We ran r2SCAN+rVV10 on r2SCAN geometries on the recoil ejection of SiH from the surface of bare buckled-dimer Si(100)-p(2×2) + H (3.4 nm⁻²) (outward momentum normal to the surface imparted to the entire SiH moiety, attached via 3 Si–Si bonds with its Si lying 1.39 Å beneath the topmost atom, 1.18 nm² simulation cell, 0 K) (remark: the same calculation in r2SCAN missed its lab check on differences between elements' cohesive energies) and found that its rigid separation energy of neutral SiH from the surface (no atoms relaxed) is 7.10 eV.